Task: estimate the PET-OMat-S (machine-learned potential) result for RhCo in Pm-3m.
Answer: energy relative to the Pm structure 101.3 meV/atom

Task: estimate the EAM (force field) result for PtAu in P-6m2.
Answer: energy relative to the Pm structure 57.85 meV/atom

Q: What does r2SCAN meta-GGA give for In3GaN4 in P6_3mc (remark: doubtful: it includes the strain energy of another functional's geometry)?
A: The energy relative to the Pm structure is -18.19 meV/atom.

Q: What does optB86b-vdW give for wurtzite SiGe in P63mc (remark: doubtful: it includes the strain energy of another functional's geometry)?
A: The energy relative to the Pm structure is 18.59 meV/atom.

Task: estimate the GGA-PBE result for wurtzite germanium carbide in P6_3mc.
Answer: energy relative to the Pm structure -340.1 meV/atom

Q: What does GGA-PBE give for CuAu-ordered GaAlN2?
A: The energy relative to the Pm structure is 9.35 meV/atom.

Task: estimate the rSCAN result for Ge2Si in I4/mmm (remark: doubtful: it includes the strain energy of another functional's geometry).
Answer: energy relative to the Pm structure 596.4 meV/atom

Task: estimate the DFT-LDA result for SiSn in P6_3mc.
Answer: energy relative to the Pm structure 0.44 meV/atom